Simulation summary

CuAgZn4In2Se8 in Amm2 by optB88-vdW (remark: doubtful: it includes the strain energy of another functional's geometry) -> CuZn2InSe4–AgZn2InSe4 mixing energy (I-42m endmembers as reference) 3.277 meV atom⁻¹